Simulation summary

Q: What does ωB97M-V/SMD//B3LYP-D4 with 12 explicit outer waters give for the aqueous equilibrium [Ni(C2H4NO2)2(H2O)2] + C2H4NO2⁻ ⇌ [Ni(C2H4NO2)3]⁻ + 2 H2O (ligand, in any protonation state: glycinate) (remark: this method missed its lab check; the method's mean absolute error on like measurements is 2.5 log units)?
A: The log₁₀ K_bind (25 °C) is 7.8 and the standard reaction free energy ΔG° at 25 °C is -44.5 kJ mol⁻¹.

Task: estimate the harmonic transition-state theory on optB88-vdW//rev-vdW-DF2 result for RhCl(CO)2* → RhCl(CO)* + CO* on NH/Rh(211) (NH precoverage = 7.5 nm⁻²) (simulation cell of 1.07 nm² in the surface plane) (remark: the same calculation in rev-vdW-DF2 missed its lab check on clean surfaces' barriers; the layer rearranges into a higher form than its reference, and a lower one may exist; may be too fast, as any rise to the separated fragments isn't counted).
Answer: base-10 logarithm of the reaction probability per incident gas molecule at 300 °C, if not blocked by the layer 0.0

Task: estimate the rev-vdW-DF2 result for Al(CH3CH(CH2)CH3)2* + NiCl2* → Al(CH3CH(CH2)CH3)2Cl* + NiCl* on the Al-terminated NiAl(100) surface (remark: this method puts whole depositions too far uphill).
Answer: reaction energy E_rxn, non-interacting separate adsorbates 0.07 eV

Q: What does HSE give for As on the O site (As_O) in HfZrO4 (No. 2) (at the 2i position of the ordered alloy, a site surrounded by 1 Hf, 2 Zr and 1 O atoms at 2.20 Å on average) (remark: a further charge may be stable; not checked against measurements)?
A: The highest stable defect charge state is 7 e.

Q: What does RPBE//r2SCAN+rVV10 give for the etch step *Al + *NH + HF(g) + NH3(g) → *Al-F + *NH-H + NH3(g) (HF splitting its H-F bond over Al and NH, with NH3 as the proton's relay) on AlN(10-10) with coadsorbed NH2 (one on each surface Al) and H (one on each surface N) (periodic slab with a lateral area of 0.93 nm²) (remark: not checked against measurements)?
A: The simultaneous adsorption energy of both reactant molecules (below zero when bound) is -0.37 eV.

Task: estimate the r²SCAN result for an O atom (bonded to 3 In and 1 Ga; 3.95 Å from the defect) at interstitial H (charge +1; as a hydroxyl; nearest metals Ga at 2.2 Å, In at 2.6 Å, In at 2.6 Å, In at 2.7 Å and In at 2.7 Å) in amorphous In-Ga-O with In:Ga = 3:1 (remark: such values missed their lab check; a learned potential made the glass).
Answer: oxygen-17 quadrupolar coupling C_Q 2.42 MHz and asymmetry parameter of the nuclear quadrupole interaction 0.68

Task: estimate the HSE06 (partly with r2SCAN force constants) + T-matrix and Boltzmann transport result for interstitial Mg (Mg_i) in ZB InAs (net charge +2 per defect, number density 1 x 10^20/cm^3, scattering by free charge carriers excluded) (remark: the same calculation in r2SCAN missed its lab check on dopants that give free carriers; the defect's scattering is probably a little low).
Answer: lattice thermal conductivity κL at room temperature with the defect modeled as a massless force-constant perturbation 19.2 W/(m·K)

Task: estimate the optB88-vdW//rev-vdW-DF2 result for the reaction Ti(CH3)2Cp2* → Ti(CH3)Cp2* + CH3* on Si-terminated C54-TiSi2(111) precovered with 17.6 Ti per nm² (simulation cell of 1.82 nm² in the surface plane) (remark: the same calculation in rev-vdW-DF2 missed its lab check on clean surfaces' barriers; the program warned about an electronic state; a lower path, on which other bonds change too, may exist; only an estimate, as no saddle converged; it binds differently on the clean surface).
Answer: TS energy shift, covered minus clean surface, gas-referenced -1.74 eV

Q: What does ωB97M-V//ωB97X-D3(BJ) give for the gas-phase dissociative ionization e⁻ + Hf(vinyl)(NMe2)3 → Hf(vinyl)(NMe2)2⁺ + NMe2 + 2 e⁻ (remark: not checked against measurements)?
A: The thermochemical onset at 0 K is 9.60 eV.

Q: What does r²SCAN give for Ca on Ta's site in TaC (Fm-3m)?
A: The net Bader charge of calcium is 1.26 e, the μ(Ca) is 0 μ_B, the relaxation volume is 5.0 Å³ and the closest Ca-C contact is 2.33 angstrom.

Task: estimate the r2SCAN+rVV10 result for the reaction O(surface) + 2 HCl(g) → 2 Cl(surface) + H2O(g) on initially bare Cu2O(111), after replacing 7.3 O per nm² by 2 Cl each (1.24 nm² cell) (remark: not checked against measurements; a rebuilt layer, which a real surface needn't reach).
Answer: mean ΔE_rxn from zero up to this coverage -1.96 eV and mean reaction energy between 4.8 nm⁻² and this coverage -1.22 eV

Q: What does r²SCAN give for vacancy-assisted Ti migration in AuAl2 (No. 225) (at an Al lattice site with a paired Al vacancy, rich limits bounded by the pure elements or by spontaneously forming vacancies, no competing compounds included) (remark: this method missed its lab check; diffusion in real samples may be far faster)?
A: The activation energy of diffusion with equilibrium vacancies, Au-rich is 2.32 eV and the activation energy of diffusion with equilibrium vacancies, Al-rich is 3.05 eV.

Q: What does GGA-PBEsol give for perovskite SrZrO3 with 1 Ca for Zr and 1 O vacancy in 8 formula units (lowest arrangement found, stress-free, space group P1, pseudocubic axes a ≤ b ≤ c, single domain at 0 K and fixed strain) (remark: the same calculation in r2SCAN+rVV10 missed its lab check; a very soft mode makes the permittivity uncertain along one axis; the cell is polar, so this may be a frozen ferroelectric's response)?
A: The average static dielectric constant is 39.6, the static dielectric constant ε0 in the a direction is 45.2, the zero-frequency dielectric constant for E ∥ b is 40.3 and the static permittivity parallel to the c axis is 33.2.

Q: What does GGA-PBEsol give for diffusion of the interstitial C along the coincidence interface of Al3Sc(111) with Ru(0001) (matched at 3:13 surface cells, rotated by 16.1°, Ru strained by 2.7% and 2.7%) (remark: the same calculation in r2SCAN missed its lab check; an idealized interface)?
A: The E_segr vs the same defect in bulk Al3Sc (<0 = bound) is -0.65 eV.

Q: What does RPBE on r2SCAN geometries give for hafnium in place of an ruthenium atom in amorphous Ru72B28 (site-averaged) (remark: the same calculation in r2SCAN missed its lab check; a learned potential made the glass; some hops differ from the host atom's; only 1 site gave a value; sites were chosen for an easy hop of the host's atom)?
A: The ΔEa vs Ru self-diffusion, vacancy hop (barrier difference − binding) is -1.39 eV.

Task: estimate the rev-vdW-DF2 result for the surface reaction SiH2I2* → SiHI2* + H* on silicon-terminated Mo3Si(110) precovered with 3.0 CO/nm² (simulation cell of 1.35 nm² in the surface plane) (remark: this method missed its lab check on clean surfaces' barriers; it may split as it lands).
Answer: forward activation barrier from the adsorbed reactant 0.12 eV

Q: What does TASK on r2SCAN geometries give for AlAs (F-43m) with 6.25% of the As atoms replaced by Te (1.4×10²¹ cm⁻³) (periodically doped with neutral impurities, r2SCAN cell parameters from before doping, excluding SOC) (remark: not checked against measurements)?
A: The calculated Eg (undoped host) is 2.451 eV.

Q: What does G0W0@ωB97X-D3(BJ)//ωB97X-D3(BJ) give for gaseous TiCp(OH)3 (name: (cyclopentadienyl)trihydroxotitanium) (remark: not checked against measurements)?
A: The EB of occupied level 7 (numbered from the HOMO, degenerate levels grouped) is 13.7 eV, the EB of occupied level 8 (numbered from the HOMO, degenerate levels grouped) is 14.2 eV, the EB of occupied level 9 (numbered from the HOMO, degenerate levels grouped) is 15.5 eV, the EB of occupied level 10 (numbered from the HOMO, degenerate levels grouped) is 16.1 eV, the EB of occupied level 11 (numbered from the HOMO, degenerate levels grouped) is 18.0 eV and the EB of occupied level 12 (numbered from the HOMO, degenerate levels grouped) is 18.4 eV.

Q: What does r2SCAN on r2SCAN+rVV10 geometries give for a surface Ga atom (bonded to 2 As, and to 2 F of the adsorbate; 0.5 Å below the adsorbate-free surface's top heavy atom) beside reacted ClF3 (split into Cl (on As), F (on As) and 2 × F (on Ga)) on clean GaAs(110) (surface concentration Γ = 0.74 nm⁻²) (remark: other products may be lower)?
A: The ground-state partial charge on Ga from Bader analysis is 1.25 e and the Ga Bader charge (core-hole state, incl. hole charge) is 1.32 e.

Task: estimate the TASK result for the O-for-As substitution at a threefold As bonded to three Ga, close to the HfO2-on-GaAs(110) interface (1.1 Å into GaAs from interface 2, the lower-side (110) GaAs–HfO2 interface) (remark: one site in one model; shallow levels aren't counted; the defect moves or rebonds away from this site; includes a wider rearrangement of the stack).
Answer: stable defect charge at EF − EV = 0, with EV that of GaAs 0.00 e and charge state with the lowest formation energy for EF at the CBM of GaAs -2 e

Task: estimate the HSE06 on r2SCAN+rVV10 geometries result for ZrO2:Ce (Pca2₁, Ce on 12.5% of cation sites) ((111)-oriented film at +2% epitaxial strain, biaxial, one Zr28Ce4O64 special quasirandom structure, uniform switching through the Pbcm phase, oxygen ions passing through the cation planes) (remark: not checked against measurements).
Answer: activation barrier for ferroelectric switching 176.7 meV per formula unit

Q: What does r2SCAN+rVV10 give for Si at the coherent interface of Cu(111) with two sheets of h-BN (substituting on the most open Cu site, one solute atom per 0.66 nm², matched at 1:1 surface cells, rotated by 0°, BN strained by 0.7% and 0.7%) (remark: not checked against measurements; an idealized interface, with no sites tried inside the BN)?
A: The energy change on moving the solute from a substitutional site in bulk Cu to the segregation site is -0.41 eV.

Q: What does PBE0-D3(BJ)/SMD//B3LYP-D4 give for Ge–Si oxidation by HO2⁻(aq) in SiGe modeled as the Ge(OH)F2-SiH3 cluster (with 3 extra water molecules treated explicitly, 1 mol L⁻¹ etchant, oxidation via a multistep mechanism) (remark: this method missed its lab check)?
A: The G(reactant complex) − G(separated reactants) at 25 °C is -14.6 kJ mol⁻¹, the ΔG(separated reactants → TS1) for Ge-O formation with 2 H transfers at 25 °C is 12.5 kJ mol⁻¹, the relative Gibbs energy of intermediate 1 (adduct, 25 °C, separated reactants = 0) is 12.0 kJ mol⁻¹, the second-intermediate free energy ΔG measured from the separate reactants at 25 °C (bond ruptured, nothing bound in its place) is -90.0 kJ mol⁻¹, the Gibbs energy of the third transition state relative to the separated reactants (2 Ge-O bonds form and O-O breaks, 25 °C) is -38.1 kJ/mol and the Gibbs free energy of the product complex relative to the separated reactants at 25 °C is -486.2 kJ mol⁻¹.

Task: estimate the r2SCAN+rVV10 on rescaled r2SCAN geometries result for F at a vacancy trap on the Ti sublattice of Ti5Si3 (No. 193) (most stable of the nonequivalent Ti vacancy sites, F neighboring 5 Ti) (remark: not checked against measurements; includes the vacancy's move to another kind of site; a site further from the vacancy may bind it more).
Answer: binding energy of interstitial fluorine to the vacancy excluding ZPE (positive for attraction) -0.14 eV and F–vacancy binding energy (relative to interstitial F, positive for attraction, with r2SCAN ZPE correction) -0.15 eV